First-principles data

formula & symmetry & case & theory & remark & result \\
\hline
NdTm3S6 & P21/m & - & DFT (r2SCAN) & - & m$_{h}$* (Fröhlich model) 0.83 m_0; m$_{e}$* (Fröhlich model) 0.74 m_0 \\
Nd3CuGeS7 & #173 & - & DFT (r2SCAN) & signs depend on the cell's orientation & Pockels coefficient r$_{33}$ -0.94 pm/V; Pockels coefficient r$_{13}$ 0.30 pm/V; Pockels coefficient r$_{51}$ -0.25 pm/V; Pockels coefficient r$_{41}$ 0.07 pm/V \\
Bi4GeTe6S & P-3m1 & electrons & HSE06 + SOC & - & Seebeck coefficient S at T = 300 K and doping concentration 1e+18 cm⁻³ -143 μV K⁻¹; Seebeck coefficient S at T = 300 K and doping concentration 1e+19 cm⁻³ -151 μV K⁻¹; Seebeck coefficient S at T = 300 K and doping concentration 1e+20 cm⁻³ -43 μV K⁻¹ \\
B27 iron monoboride & - & 300 K & DFT (r2SCAN) & metallic, and in good metals electrons carry most of the heat; the lattice part leaves out scattering by electrons, so may be too high & lattice thermal conductivity κ$_{L}$ of an individual 100 nm crystallite along the a axis 19 W m-1 K-1; κ$_{L}$ along b in a single 100 nm grain 27 W m-1 K-1; intragranular κ$_{lat}$ along the c axis (grain size 100 nm) 21 W m-1 K-1 \\
Al$_{8}$ZrC$_{7}$ & R-3m, No. 166 & - & DFT (r2SCAN) & - & rms displacement of Zr along c at 298 K 0.070 Å; rms vibrational amplitude of zirconium in a direction perpendicular to c at 298 K 0.059 Å; rms displacement of Al along c at 298 K 0.061 Å; rms vibrational amplitude of aluminum in a direction perpendicular to c at 298 K 0.066 Å; rms displacement of C along c at 298 K 0.062 Å; rms vibrational amplitude of carbon in a direction perpendicular to c at 298 K 0.063 Å \\
Ga$_{4}$CdSb$_{4}$S & R3m, No. 160 & - & r²SCAN+rVV10 & - & energy above the hull (EAH) 8 meV atom⁻¹; cohesive energy of the solid 3.09 eV atom⁻¹; crystallographic density D$_{x}$ 5.44 g/cc; formation energy E$_{f}$ calculated with spin–orbit coupling (SOC) -0.313 eV atom⁻¹ \\
InCuGeS$_{4}$ & I-4, No. 82 & 600 K & DFT (r2SCAN) & - & lattice thermal conductivity κ$_{L}$ of an individual 100 nm crystallite along the a axis 1.7 W m-1 K-1; κ$_{L}$ along b in a single 100 nm grain 1.7 W m-1 K-1; intragranular κ$_{lat}$ along the c axis (grain size 100 nm) 2.6 W m-1 K-1 \\
Ga$_{7}$Te$_{10}$ & R32, No. 155 & - & r²SCAN and r²SCAN+rVV10 & - & ordinary refractive index 2.964; refractive index n$_{c}$ (E ∥ c) 3.082 \\
LaSF & P4/nmm & - & r²SCAN + SOC & - & intrinsic carrier concentration n$_{i}$ at T = 900 K 1.1e+15 cm⁻³ \\
BiNbO$_{4}$ (bismuth niobate) & Cmc2$_{1}$, No. 36 & conduction electrons & r²SCAN + SOC & - & peak τ-scaled power factor σS²/τ at 300 K 4.9 ×10¹⁰ W/(m K² s); peak τ-scaled power factor σS²/τ at 600 K 12 ×10¹⁰ W/(m K² s); peak τ-scaled power factor σS²/τ at 900 K 21 ×10¹⁰ W/(m K² s) \\
BaZn2(BO3)2 & P212121 & holes & HSE06 + SOC & The holes are so heavy that they may hop rather than move in bands, which the calculation assumes & Seebeck coefficient S at T = 900 K and doping concentration 1e+18 cm⁻³ 864 μV K⁻¹; Seebeck coefficient S at T = 900 K and doping concentration 1e+19 cm⁻³ 666 μV K⁻¹; Seebeck coefficient S at T = 900 K and doping concentration 1e+20 cm⁻³ 467 μV K⁻¹; Seebeck coefficient S at T = 900 K and doping concentration 1e+21 cm⁻³ 267 μV K⁻¹ \\
MoWBa$_{2}$O$_{8}$ & I-4, No. 82 & - & DFT (r2SCAN) & without LO-TO splitting & highest phonon wavenumber at q = 0 (without LO–TO splitting) 939 1/cm \\
BaCO$_{3}$ (barium carbonate) & Pmmn, No. 59 & - & DFT (r2SCAN) & - & strongest infrared line wavenumber 1384 1/cm; absolute infrared intensity of the most intense band 1457 km/mol; combined IR intensity of all vibrational modes 3477 km/mol; maximum polar-mode LO frequency ω$_{LO}$ 1536 1/cm \\
Ba2Zn2P2O & C2/m & - & DFT (r2SCAN) & - & √⟨u²⟩ per Cartesian component for Ba at 298 K 0.099 Å; √⟨u²⟩ per Cartesian component for Zn at 298 K 0.096 Å; √⟨u²⟩ per Cartesian component for P at 298 K 0.090 Å; √⟨u²⟩ per Cartesian component for O at 298 K 0.103 Å \\
Rh$_{2}$YGe$_{2}$ & I4/mmm, No. 139 & - & DFT (r2SCAN) & - & rms displacement of Y along c at 298 K 0.090 Å; rms vibrational amplitude of yttrium in a direction perpendicular to c at 298 K 0.081 Å; rms displacement of Rh along c at 298 K 0.081 Å; rms vibrational amplitude of rhodium in a direction perpendicular to c at 298 K 0.062 Å; rms displacement of Ge along c at 298 K 0.069 Å; rms vibrational amplitude of germanium in a direction perpendicular to c at 298 K 0.072 Å \\
BaSi$_{2}$P$_{2}$ & P4$_{2}$mc, No. 105 & 300 K & DFT (r2SCAN) & - & median free path ℓ of the phonons that carry heat 99 nm; median speed of heat-carrying phonons 3.0 km/s; median relaxation time τ of the heat carriers 33 ps \\
C$_{7}$H$_{4}$N$_{3}$OTl & P-1, No. 2 & - & r²SCAN + SOC & The holes are so heavy that they may hop rather than move in bands, which the calculation assumes & Seebeck coefficient at zero doping and 900 K with 1/τ(E) ∝ DOS(E) -706 μV K⁻¹ \\
Bi2W3O10(TeO3)2 & C2/c & - & DFT (r2SCAN) & - & Bi-projected mean phonon frequency 96 1/cm; W-projected mean phonon frequency 197 1/cm; Te-projected mean phonon frequency 179 1/cm; O-projected mean phonon frequency 440 1/cm \\
Ba2PN3 & P-1 & holes & HSE06 + SOC & - & peak τ-scaled power factor σS²/τ at 300 K 14 ×10¹⁰ W/(m K² s); peak τ-scaled power factor σS²/τ at 600 K 22 ×10¹⁰ W/(m K² s); peak τ-scaled power factor σS²/τ at 900 K 23 ×10¹⁰ W/(m K² s) \\
Zr$_{3}$HfO$_{8}$ & P1, No. 1 & - & DFT (r2SCAN) & - & largest linear electro-optic coefficient 8.51 pm/V; maximum electro-optic figure of merit n³r 90.8 pm/V; largest electro-optic n³r normalised to the permittivity along the field 3.49 pm/V \\
V$_{5}$Te$_{4}$ & C2/m, No. 12 & - & DFT (r2SCAN) & without LO-TO splitting & highest phonon wavenumber at q = 0 (without LO–TO splitting) 277 1/cm \\
K2SrP2O6 & C2/m & at 300 K & DFT (r2SCAN) & - & median free path ℓ of the phonons that carry heat 8.8 nm; median speed of heat-carrying phonons 2.9 km/s; median relaxation time τ of the heat carriers 2.9 ps \\
SrV$_{2}$O$_{6}$ (strontium metavanadate) & P-31m, No. 162 & p-type transport & HSE06 + SOC & - & Seebeck coefficient S at T = 300 K and doping concentration 1e+18 cm⁻³ 639 μV K⁻¹; Seebeck coefficient S at T = 300 K and doping concentration 1e+19 cm⁻³ 445 μV K⁻¹; Seebeck coefficient S at T = 300 K and doping concentration 1e+20 cm⁻³ 276 μV K⁻¹; Seebeck coefficient S at T = 300 K and doping concentration 1e+21 cm⁻³ 148 μV K⁻¹ \\
FeSr$_{2}$F$_{7}$ & P2$_{1}$/c, No. 14 & 300 K & r²SCAN+U & - & κ$_{lat}$ (a axis) 1.7 W m-1 K-1; b-axis lattice thermal conductivity 1.6 W m-1 K-1; lattice thermal conductivity κ$_{l}$ in the c direction 1.7 W m-1 K-1 \\
orthorhombic magnesium germanium nitride & Pna2$_{1}$, No. 33 & - & DFT (r2SCAN) & - & highest lattice vibrational frequency 834 1/cm; maximum longitudinal phonon frequency at the Gamma point 834 1/cm; average phonon frequency 445 1/cm; Debye temperature from the mean phonon frequency 854 K; widest gap in the phonon density of states 39 1/cm; E$_{ZPE}$ 82.8 meV atom⁻¹ \\
SnGa$_{4}$Sb$_{2}$Se & I-42m, No. 121 & - & r²SCAN + SOC & The undoped crystal's own electrons and holes change the coefficient by 10 μV/K or more up to 10¹⁹ per cm³ at 600 K and up to 10¹⁹ at 900 K, and the second set's often at heavier doping and lower temperature too. Those values, of which some even have their sign reversed, hang on the gap, and on giving electrons and holes the same relaxation time. r2SCAN usually makes a gap too narrow. HSE06 gives these bands a gap of 0.59 eV & Seebeck coefficient at zero doping and 300 K with 1/τ(E) ∝ DOS(E) -370 μV K⁻¹; Seebeck coefficient at zero doping and 600 K with 1/τ(E) ∝ DOS(E) -181 μV K⁻¹; Seebeck coefficient at zero doping and 900 K with 1/τ(E) ∝ DOS(E) -127 μV K⁻¹ \\
KFeBr3 & Pnma & - & r²SCAN+U+rVV10 & - & √⟨u²⟩ per Cartesian component for K at 0 K 0.067 Å; √⟨u²⟩ per Cartesian component for Fe at 0 K 0.052 Å; √⟨u²⟩ per Cartesian component for Br at 0 K 0.049 Å \\
Al$_{2}$ZnSe$_{3}$S & P1, No. 1 & p-type transport & r²SCAN + SOC & - & Seebeck coefficient S at T = 600 K and doping concentration 1e+18 cm⁻³ 749 μV K⁻¹; Seebeck coefficient S at T = 600 K and doping concentration 1e+19 cm⁻³ 551 μV K⁻¹; Seebeck coefficient S at T = 600 K and doping concentration 1e+20 cm⁻³ 355 μV K⁻¹; Seebeck coefficient S at T = 600 K and doping concentration 1e+21 cm⁻³ 169 μV K⁻¹ \\
MnNiTeO$_{6}$ & P4$_{2}$nm, No. 102 & 600 K & r²SCAN+U & - & cubic-to-harmonic force ratio in percent at classical thermal displacements 19; Γ$_{4ph}$ as a percentage of Γ$_{total}$ for heat-carrying phonons 6; tunnelling contribution as a percentage of thermal conductivity 4 \\
CaAl$_{2}$S$_{4}$ (calcium thioaluminate) & Cccm, No. 66 & 300 K & DFT (r2SCAN) & - & median speed of heat-carrying phonons along the highest-κ direction 2.6 km/s; median lifetime of the phonons responsible for heat conduction along the easiest heat-flow direction 3.0 ps \\
Ir$_{2}$BaB$_{2}$ & I4/mmm, No. 139 & p-type transport & r²SCAN + SOC & The undoped crystal's own electrons and holes change the coefficient by 10 μV/K or more up to 10²¹ per cm³ at 300 K, up to 10²¹ at 600 K and up to 10²¹ at 900 K, and the second set's often at heavier doping and lower temperature too. Those values hang on the overlap, and on giving electrons and holes the same relaxation time. r2SCAN can close a real gap. HSE06 gives these bands no gap & Seebeck coefficient S at T = 600 K and doping concentration 1e+18 cm⁻³ 10 μV K⁻¹; Seebeck coefficient S at T = 600 K and doping concentration 1e+19 cm⁻³ 10 μV K⁻¹; Seebeck coefficient S at T = 600 K and doping concentration 1e+20 cm⁻³ 10 μV K⁻¹; Seebeck coefficient S at T = 600 K and doping concentration 1e+21 cm⁻³ 9 μV K⁻¹ \\
AlIn$_{2}$As$_{3}$ & I-4m2, No. 119 & p-type transport & r²SCAN + SOC & The undoped crystal's own electrons and holes change the coefficient by 10 μV/K or more up to 10¹⁸ per cm³ at 900 K, and the second set's often at heavier doping and lower temperature too. Those values hang on the gap, and on giving electrons and holes the same relaxation time. r2SCAN usually makes a gap too narrow. HSE06 gives these bands a gap of 1.03 eV & maximum PF/τ at 300 K with a Seebeck coefficient of at least 100 μV/K in magnitude 6.4 ×10¹⁰ W/(m K² s); maximum PF/τ at 600 K with a Seebeck coefficient of at least 100 μV/K in magnitude 26 ×10¹⁰ W/(m K² s) \\